Simulation summary

amorphous In-Ga-Zn oxide (In:Ga:Zn = 3:2:1), In atom (bonded to 5 O; to 6 O without the defect; 3.15 Å from the defect) at an O vacancy holding two H (charge +2; as one H on metal and a hydroxyl; the missing O was bonded to 2 In, 1 Ga and 1 Zn; nearest metals Ga at 1.9 Å, Zn at 2.4 Å, In at 2.7 Å, In at 3.0 Å and In at 3.7 Å)
functional: LAK on r2SCAN geometries
remark: such values missed their lab check, which had only other elements; a learned potential made the glass
quadrupole coupling constant C_Q of ¹¹⁵In: 227 MHz

amorphous In2O3, In atom (bonded to 5 O; 3.60 Å from the defect) at interstitial H (charge -1; as a hydroxyl; nearest metals In at 2.7 Å, In at 2.8 Å, In at 2.9 Å, In at 3.0 Å and In at 3.1 Å)
functional: LAK on r2SCAN geometries
remark: such values missed their lab check, which had only other elements; a learned potential made the glass; it may ionize in a larger cell; metals trap two of the electrons, and in HSE06 such forms are almost never as stable as charge +1
quadrupole coupling constant C_Q of ¹¹⁵In: -195 MHz

amorphous In-Ga oxide (In:Ga = 3:1), In atom (bonded to 5 O and 1 H; to 6 O without the defect; 2.27 Å from the defect) at interstitial H (charge -1; as H on metal; nearest metals Ga at 1.5 Å, In at 2.3 Å, In at 2.5 Å, In at 3.3 Å and Ga at 3.4 Å)
functional: HSE06 on r2SCAN geometries
remark: such values missed their lab check, which had only other elements; a learned potential made the glass; usually not the lowest form at this charge; includes a lasting rearrangement of the glass
quadrupole coupling constant C_Q of ¹¹⁵In: 285 MHz

melt-quenched amorphous InGaZnO4 (quench rate 270 K/ps), In atom (bonded to 6 O; to 5 O without the defect; 2.63 Å from the defect) at interstitial H (charge -1; as a hydroxyl; nearest metals Zn at 2.6 Å, In at 2.6 Å, In at 2.7 Å, Ga at 3.0 Å and In at 3.4 Å)
functional: HSE06 on r2SCAN geometries
remark: such values missed their lab check, which had only other elements; a learned potential made the glass; metals trap two of the electrons, and in HSE06 such forms are almost never as stable as charge +1
quadrupole coupling constant C_Q of ¹¹⁵In: 66 MHz

In-Ga-Zn oxide (amorphous, 1:3:2 metal atomic ratio), In atom (bonded to 5 O at 2.09 to 2.19 Å), defect-free, quenched sample 2
functional: r2SCAN
remark: such values missed their lab check, which had only other elements; a learned potential made the glass; the sign means little, as η is near 1
quadrupole coupling constant C_Q of ¹¹⁵In: -94 MHz
electric-field-gradient (EFG) asymmetry η: 0.94

amorphous In-Ga-Zn oxide (In:Ga:Zn = 10:1:1), In atom (bonded to 5 O at 2.05 to 2.26 Å), defect-free, quenched sample 2
functional: r2SCAN with semicore states
remark: such values missed their lab check, which had only other elements; a learned potential made the glass
quadrupole coupling constant C_Q of ¹¹⁵In: -248 MHz

In-Ga-Zn oxide (amorphous, 2:1:1 metal atomic ratio), In atom (bonded to 7 O; 3.66 Å from the defect) at an O vacancy holding one H (charge +1; as H on metal; the missing O was bonded to 3 In and 1 Zn; nearest metals In at 1.9 Å, In at 2.2 Å, In at 2.3 Å, Ga at 3.5 Å and Zn at 3.5 Å)
functional: r2SCAN
remark: such values missed their lab check, which had only other elements; a learned potential made the glass; includes a lasting rearrangement of the glass
quadrupole coupling constant C_Q of ¹¹⁵In: -103 MHz
electric-field-gradient (EFG) asymmetry η: 0.75

amorphous In-Zn oxide (In:Zn = 1:3), In atom (bonded to 5 O; 3.18 Å from the defect) at an O vacancy holding two H (charge 0; as two H on metals; the missing O was bonded to 1 In and 3 Zn; nearest metals Zn at 1.9 Å, Zn at 2.1 Å, Zn at 2.2 Å, In at 2.3 Å and Zn at 3.0 Å)
functional: HSE06 on r2SCAN geometries
remark: such values missed their lab check, which had only other elements; a learned potential made the glass
quadrupole coupling constant C_Q of ¹¹⁵In: 302 MHz